First-principles data

HSE06 on r2SCAN+rVV10 geometries predicts that 2H-WSe2 (P63/mmc) with Te on 6.25% of the Se sites (2.0×10²¹ cm⁻³) (bulk layered crystal, periodic array of neutral dopants, at the undoped r2SCAN+rVV10 lattice, no spin-orbit coupling) (remark: not checked against measurements) has a v_doped/v_undoped (conduction band velocity, supercell folding corrected, at the filling level for one electron per dopant) of 1.07, a conduction-band unfolding weight at the nominal Fermi energy for one electron per impurity of 96 %, a Te character of the conduction band at the Fermi level corresponding to one electron per dopant of 3.8 % and a conduction-band character from the original atom on the dopant site before substitution, at the one-electron-per-dopant Fermi level of 2.3 %.
TASK on r2SCAN geometries gives 4H-SiC (P63mc) with Mg on 2.78% of the Si sites (1.3×10²¹ cm⁻³) (periodic array of neutral dopants, site beside 4 C (quasi-cubic), at the undoped r2SCAN lattice, site symmetry 3m, no spin-orbit coupling) (remark: not checked against measurements; another form is close in energy, and other methods may prefer it) a normalised unfolded VB group velocity vs. the undoped VB, at the one-hole-per-dopant Fermi level of 0.83, a retained spectral weight of the unfolded valence band at the energy corresponding to one hole per dopant of 64 %, a share of the band on Mg in the valence band at the level that one hole per dopant would reach of 1.3 % and a valence-band character on the replaced host atom in the undoped crystal at the one-hole-per-dopant Fermi level of 0.8 %.
LAK on r2SCAN geometries predicts that heavily As-doped ZnO (P6₃mc) at a doping level of 5.9×10²⁰ cm⁻³ (1.39% of Zn replaced) (neutral dopant superlattice, lattice fixed at the undoped r2SCAN value, Cs site, without SOC) (remark: not checked against measurements; another form is close in energy, and other methods may prefer it) has a folding-corrected band slope dE/dk at the Fermi surface relative to the undoped band's of 0.94, a spectral weight retained by the unfolded band at EF of 93 %, an As-derived fraction of the band at the Fermi level EF of 1.4 % and a contribution of the replaced host atom to the band at the Fermi surface before doping of 0.7 %.
LAK on r2SCAN geometries predicts that α-Ga₂O₃ (R-3c) with 1.04 at.% of the O sublattice occupied by H (6.5×10^20 cm^-3) (periodically doped with neutral impurities, r2SCAN cell parameters from before doping, excluding SOC) (remark: not checked against measurements) has a folding-corrected band slope dE/dk at the Fermi surface relative to the undoped band's of 0.90, a spectral weight retained by the unfolded band at EF of 90 %, a H-derived fraction of the band at the Fermi level EF of 0.4 % and a contribution of the replaced host atom to the band at the Fermi surface before doping of 0.5 %.
LAK on r2SCAN geometries predicts that InGaZnO₄ (space group R3m) with 1.56% I substitution on the O sublattice (7.7×10²⁰ cm⁻³) (layered crystal, Ga and Zn never sharing a layer, neutral dopant supercell, site bonded to 1 Ga and 3 Zn, cell not relaxed after doping (undoped r2SCAN lattice), no spin-orbit) (remark: not checked against measurements) has a folding-corrected band slope dE/dk at the Fermi surface relative to the undoped band's of 1.03, a spectral weight retained by the unfolded band at EF of 95 %, an I-derived fraction of the band at the Fermi level EF of 1.3 % and a contribution of the replaced host atom to the band at the Fermi surface before doping of 0.7 %.
TASK on r2SCAN geometries predicts that ZnTe (F-43m) with As on 6.25% of the Te sites (1.1×10²¹ cm⁻³) (periodic array of neutral dopants, at the undoped r2SCAN+rVV10 lattice, no spin-orbit coupling) (remark: not checked against measurements) has a folding-corrected band slope dE/dk at the Fermi surface relative to the undoped band's of 0.99, a spectral weight retained by the unfolded band at EF of 86 %, an As-derived fraction of the band at the Fermi level EF of 9.4 % and a contribution of the replaced host atom to the band at the Fermi surface before doping of 5.1 %.
HSE06 on r2SCAN geometries gives InAlP₂ (P-4m2) at a substitutional Zn doping level of 1.4×10²¹/cm³ (12.5% of In positions) (atomically ordered alloy, neutral dopants on a regular lattice, r2SCAN cell of the dopant-free crystal, SOC off) (remark: not checked against measurements) a folding-corrected band slope dE/dk at the Fermi surface relative to the undoped band's of 1.02, a spectral weight retained by the unfolded band at EF of 91 %, a Zn-derived fraction of the band at the Fermi level EF of 4.1 % and a contribution of the replaced host atom to the band at the Fermi surface before doping of 2.2 %.
TASK on r2SCAN geometries predicts that Hf_Ge-doped rutile-type GeO₂ (P42/mnm) at 2.08% Ge-site occupancy (7.5×10^20 cm^-3) (periodically doped with neutral impurities, r2SCAN cell parameters from before doping, excluding SOC) (remark: not checked against measurements) has a v_doped/v_undoped (conduction band velocity, supercell folding corrected, at the filling level for one electron per dopant) of 0.98, a conduction-band unfolding weight at the nominal Fermi energy for one electron per impurity of 97 %, a Hf character of the conduction band at the Fermi level corresponding to one electron per dopant of 0.2 % and a conduction-band character from the original atom on the dopant site before substitution, at the one-electron-per-dopant Fermi level of 1.2 %.
DFT (r2SCAN) predicts that MgZnO2 (Pmc21) with Si on 6.25% of the Zn sites (1.3×10²¹ cm⁻³) (ordered alloy, periodic array of neutral dopants, at the undoped r2SCAN lattice, no spin-orbit coupling) (remark: not checked against measurements) has a folding-corrected band slope dE/dk at the Fermi surface relative to the undoped band's of 0.99, a spectral weight retained by the unfolded band at EF of 94 %, a Si-derived fraction of the band at the Fermi level EF of 0.8 % and a contribution of the replaced host atom to the band at the Fermi surface before doping of 1.8 %.
HSE06 on r2SCAN geometries predicts that AlAs (F-43m) with Te replacing 3.12% of the As atoms (6.8×10²⁰ cm⁻³) (periodically doped with neutral impurities, r2SCAN cell parameters from before doping, excluding SOC) (remark: not checked against measurements) has a folding-corrected band slope dE/dk at the Fermi surface relative to the undoped band's of 1.02, a spectral weight retained by the unfolded band at EF of 93 %, a Te-derived fraction of the band at the Fermi level EF of 3.3 % and a contribution of the replaced host atom to the band at the Fermi surface before doping of 1.3 %.
DFT (r2SCAN) gives InP:Tl (F-43m, [Tl] = 1.2×10²¹ cm⁻³, 6.25% of the In sublattice) (ordered neutral dopants, r2SCAN+rVV10 lattice parameters of the pristine host, spin-orbit coupling neglected) (remark: not checked against measurements) a v_doped/v_undoped (conduction band velocity, supercell folding corrected, at the filling level for one electron per dopant) of 1, a conduction-band unfolding weight at the nominal Fermi energy for one electron per impurity of 73 %, a Tl character of the conduction band at the Fermi level corresponding to one electron per dopant of 15 % and a conduction-band character from the original atom on the dopant site before substitution, at the one-electron-per-dopant Fermi level of 3.7 %.
TASK on r2SCAN geometries predicts that AlSb (F-43m) with Sn replacing 3.12% of the Al atoms (5.4×10²⁰ cm⁻³) (ordered neutral dopants, r2SCAN+rVV10 lattice parameters of the pristine host, spin-orbit coupling neglected) (remark: not checked against measurements) has a v_doped/v_undoped (conduction band velocity, supercell folding corrected, at the filling level for one electron per dopant) of 0.97, a conduction-band unfolding weight at the nominal Fermi energy for one electron per impurity of 78 %, a Sn character of the conduction band at the Fermi level corresponding to one electron per dopant of 4.2 % and a conduction-band character from the original atom on the dopant site before substitution, at the one-electron-per-dopant Fermi level of 1.3 %.